DFT results

r2SCAN+rVV10//rev-vdW-DF2 run on dissociation step Mo(HCl)(NH2)Cl(ad) → Mo(NH2)Cl(ad) + HCl(ad) on β-Mo2N(001) with mixed Mo/N termination (remark: this method puts whole depositions too far uphill; the program warned about an electronic state) finished: reaction energy E_rxn, non-interacting separate adsorbates = 0.04 eV
r2SCAN+rVV10 run on hexagonal wurtzite ZnO with 2.08% anion-site Se doping, Zn48O47Se supercell, zero stress (remark: not checked against measurements) finished: lattice parameter a = 3.239 Å, cell parameter c = 5.221 Å
HISS run on defect complex of Ge_In and H near the interface of amorphous Al2O3 on amorphous In3GaZn2O8, within non-crystalline In3GaZn2O8, 2.3 Å from interface no. 1 (remark: one site in one model; not checked against measurements) finished: dissociation energy for release of a free H atom, EF = E_VBM of a-In3GaZn2O8 = 6.38 eV, binding energy with respect to atomic H (positive = exothermic binding) at EF = EV + Eg/2 of amorphous In3GaZn2O8 = 4.79 eV, binding energy of H relative to a free H atom (positive if bound), Fermi level at the CBM of amorphous In3GaZn2O8 = 3.19 eV
r2SCAN + harmonic transition-state theory run on an extra Cl atom in amorphous Ta4N5, mean over cells, no tunneling (remark: not checked against measurements; a most stable site has a host atom moved to another place, and a lower one may have been missed; the glass itself settled at a site, which makes this unsure; an unconverged hop may be higher; leaves out a cell with no converged saddle; for H in metallic glasses such barriers are mostly above the measured ones; a learned potential made the glass; may be off by several orders of magnitude) finished: log₁₀(D/m² s⁻¹) at 25 °C = -68.0, log₁₀(D/m² s⁻¹) at 100 °C = -55.6, log₁₀(D/m² s⁻¹) at 400 °C = -33.8
r2SCAN ΔSCF on r2SCAN+rVV10 geometries run on clean RuAl(110), C atom (bonded to 2 H and 2 C) of intact adsorbed CpH, at a coverage of 1.00/nm² (remark: its lab check passed, but had no case like this) finished: C 1s binding energy (referenced to the Fermi level, calibrated to one measured line) = 284.36 eV
DFT (r2SCAN) run on amorphous In-Ga-Zn oxide (In:Ga:Zn = 1:3:6), O atom (bonded to 1 Ga and 2 Zn; 3.21 Å from the defect) at an O vacancy holding one H (charge +1; as H on metal; the missing O was bonded to 1 In and 2 Zn; nearest metals Zn at 1.9 Å, In at 2.1 Å, Zn at 2.4 Å, Zn at 3.0 Å and Zn at 3.0 Å) (remark: such values missed their lab check; a learned potential made the glass) finished: ¹⁷O NMR quadrupolar coupling parameter C_Q = 6.07 MHz, asymmetry parameter of the nuclear quadrupole interaction = 0.09
r2SCAN-D4//rev-vdW-DF2 run on solid Al(C2H7N)H3 (C2H7N has SMILES CNC), molecular crystal, space group P21/c, 4 formula units per primitive cell (remark: the same calculation in rev-vdW-DF2 missed its lab check on differences between like compounds) finished: ΔE_sub (static, no vibrations) = 89.3 kJ/mol, Δ_subH at 298 K = 83.4 kJ/mol, DFT-D4 dispersion term in the electronic sublimation energy = 23.9 kJ/mol
r2SCAN on r2SCAN+rVV10 geometries run on gaseous 1,5-cyclooctadiene (cod), C atom (bonded to 2 H and 2 C; one of 4 alike), free molecule finished: ground-state QTAIM charge of C = 0.07 e, Bader charge of C with the core hole (hole charge included) = -1.08 e, spread of the C 1s initial-state shifts across like atoms (highest minus lowest) = 0.12 eV